freestanding ZrO2 membrane with (111) faces and 3 cation layers, derived from the polar oIII polymorph (Pca2_1), polar axis c, with 4 × (O replaced by 2 F) on each face per 46 Å² cell; r2SCAN+rVV10 (remark: not checked against measurements); energy of the crystal that it was cut from relative to the bulk monoclinic (P21/c) phase: 34.8 meV per cation
a free-standing (101) film of 8 cation layers cut from polar orthorhombic (Pca21) HfO2, polar axis c, with 1 × (O replaced by NH) on each face per 36 Å² cell; r2SCAN on r2SCAN+rVV10 geometries (remark: not checked against measurements); energy of the crystal that it was cut from relative to the bulk monoclinic (P21/c) phase: 61.7 meV per cation
a free-standing (011) film of 8 cation layers cut from polar orthorhombic (Pca21) Hf0.5Zr0.5O2, polar axis c, Hf and Zr in alternate planes, 1×2 cell, with 3 × (F⁻ added on the positive face and O replaced by F on the negative face) per 75 Å² cell; r2SCAN on r2SCAN+rVV10 geometries (remark: not checked against measurements); energy of the crystal that it was cut from relative to the bulk monoclinic (P21/c) phase: 54.6 meV per cation; vacuum level at the polarization's positive face minus that at its negative face: -0.01 eV